the cobalt chromium phosphide CoCrP2 (P2_1/m) was studied in r2SCAN, where its length of lattice vector a equals 5.169 angstrom, its b equals 3.106 angstrom, its cell length c equals 5.796 angstrom, its density equals 6.171 g/cc, its mean nearest-neighbor separation equals 2.245 angstrom and its conventional unit-cell parameter β equals 90.40 °.
a Pb3Sn2Se2Te3(100) slab (C2/m) (19.1 Å thin film) was studied in HSE06, where its calculated smallest valence-to-conduction band gap at the same k-point equals 0.514 eV.
Within r2SCAN, the Ni-Ag-Cu-In compound Ni2AgCuIn8 (P422) is found to have a density of electronic states g(E) within roughly 0.4 eV on either side of the Fermi level of 0.424 states/eV per atom.
macedonite (lead titanate) was studied in GW (G0W0 from HSE06), where its calculated electronic band gap equals 3.8 eV.
CoPTe (Pmn2_1) was studied in PET-OMat-S (machine-learned potential), where its Hill-averaged shear modulus GH equals 76.86 GPa, its Young's modulus E in the Hill approximation equals 190.4 GPa, its Poisson's ratio (Voigt–Reuss–Hill average) equals 0.239, its speed of sound (longitudinal, polycrystalline) equals 5.652 km/s, its polycrystalline transverse sound velocity equals 3.311 km/s and its Debye temperature from elastic wave velocities equals 423.6 K.
Ti3VN4 (Pm-3m) was studied in r2SCAN, where its density equals 5.517 g/cc, its mean nearest-neighbor separation equals 2.112 angstrom, its length of lattice vector a equals 4.225 angstrom, its mean separation ⟨d⟩ between titanium and its 6 closest neighbors equals 2.112 angstrom and its mean separation ⟨d⟩ between vanadium and its 6 closest neighbors equals 2.112 angstrom.
Within r2SCAN, palladium substituting for platinum (4-fold site) in Ba-Pt-Au-Ga compound Ba2Pt3AuGa4 (P-4m2) (1 in every 12 substituted) is found to have a length of lattice vector a of 4.570 angstrom, a cell length c of 10.29 angstrom, an avg. dopant–NN distance (4 neighbors) of 2.642 angstrom and a change in cell volume per atom of 0.072 %.
Ti substituting for In in InAl4BAs6 (P3m1) (1 in 4) was studied in r²SCAN+rVV10 (remark: doubtful: it includes the strain energy of another functional's geometry), where its substitutional energy equals -0.4 eV.
Within B1WC, the neutral germanium vacancy (site 1 of 2) in ScGe2TaO8 (I-4m2) (24-atom host supercell) is found to have a calculated widest DOS gap near the Fermi level EF of 2.649 eV, a calculated HOMO-LUMO gap of 1.602 eV and a net μ_spin per cell of 4 μ_B.
Within r2SCAN, a (111) slab of hafnium cobalt boride Hf2Co6B (around 9 Å in thickness, indices relative to the ordered structure's axes, outermost Co exchanged for Ir) is found to have a net magnetization of 0.3 μB/atom.
A (100) slab of Ba-Ag-Al compound BaAg2Al2 (I4/mmm) (8.9 Å thin film) was studied in r2SCAN, where its surface energy per unit area equals 0.8 J m-2.
a Zr4GaPN2(11-20) slab (P-6m2) (8.3 Å thin film) was studied in r2SCAN, where its mean nearest-neighbor separation equals 2.302 angstrom, its film thickness measured between the outermost atomic centers equals 7.302 angstrom and its separation of the closest pair of atoms equals 2.132 angstrom.